According to r2SCAN, a (11-20) film of Y2PtAs2 (about 8 Å thick (on the ordered crystal's own axes), with Ag for the outermost Pt) has an electron work function of 3.57 eV. At the HSE06 level, a (10-10) film of GdLa2O3 (about 9 Å thick (on the ordered crystal's own axes), with Lu for the outermost La) (remark: doubtful) shows an electron work function of 3.37 eV. According to r2SCAN+SOC, the (11-20) face of TiPt3Si6 in P3m1 (7.6 Å slab) has an electron work function of 4.82 eV. According to PBEsol+U, a (11-20) surface slab of La2PdCuO6 (thickness of about 8 Å, with substitution of the outermost O by Se) (remark: doubtful: a missing or small moment may come from starting with too little spin, or none) has an electron work function of 6.28 eV. According to optPBE-vdW, the (010) face of Co2PtNi3 in Amm2 (5.1 Å slab) has an electron work function of 4.92 eV. According to r2SCAN, the (010) surface of WCrO4 in Cmmm (6.7 Å film) (remark: not the ground state) has an electron work function of 4.96 eV. According to HSE06, the (110) surface of Zr2MoAu in P4/mmm (4.8 Å film) has an electron work function of 3.95 eV. According to MS-B86bl, a (100) film of Pt4NiCu5 (about 13 Å thick (on the ordered crystal's own axes), with Ag for the outermost Cu) has an electron work function of 4.57 eV. At the LDA level, the (110) face of Nb8Au in I4/mmm (6.8 Å slab) shows an electron work function of 4.27 eV. According to LDA, a (100) surface slab of CoZnSn (thickness ≈ 10 Å, indices referred to the ordered cell, Cu substituted for the outermost Co) has an electron work function of 4.58 eV. At the HSE06 level, the (100) face of LaRu2Ge2 in I4/mmm (4.3 Å slab) shows an electron work function of 4.16 eV. According to MS-PBEl, the (010) surface of Sc3Ta2NbC6 in C2/m (14.3 Å film) has an electron work function of 3.52 eV. According to HSE06, the (100) face of LuZnSn2 in P4/nmm (8.5 Å slab) has an electron work function of 3.98 eV. According to optB88-vdW, the (110) face of YScIrZn in F-43m (9.5 Å slab) has an electron work function of 2.86 eV. According to SCAN+rVV10, the (100) face of RhAl8 in I4/mmm (16.8 Å slab) has an electron work function of 4.06 eV. According to PBEsol, the (10-10) face of Sc2Zn3Al in P6_3/mmc (4.5 Å slab) has an electron work function of 3.66 eV. According to vdW-DF3-opt2, the (010) face of ScZr2Au6 in C2/m (23.0 Å slab) has an electron work function of 4.72 eV. At the LDA level, the (110) face of Heusler YAg2In (9.7 Å slab) shows an electron work function of 4.18 eV. According to BEEF-vdW, the (001) surface of ScMnGe in P4/nmm (13.4 Å film) has an electron work function of 3.38 eV. According to SOGGA, the (001) face of CdO in Fm-3m (16.5 Å slab) (remark: doubtful) has an electron work function of 4.87 eV. According to r2SCAN+SOC, the (11-20) face of HfZrB4 in P6/mmm (7.9 Å slab) has an electron work function of 4.15 eV. According to BEEF-vdW, the (110) face of Fe4ZnGa in C2/m (14.0 Å slab) has an electron work function of 4.18 eV. According to r2SCAN, the (0001) face of FeCu2Al4 in R-3m (13.2 Å slab) has an electron work function of 4.43 eV. At the HSE06 level, Cd substituting for Bi in a sheet of Bi2Sb2S3Te3 (1 in 4) (remark: doubtful) shows an electron work function of 5.52 eV.